trigonal SnSi5 [P3m1, No. 156] by r2SCAN meta-GGA → ΔE_f 0.1 eV/atom
orthorhombic Fe2WO6 [Aea2, No. 41] by r²SCAN+U → net magnetization 0.0 μ_B/atom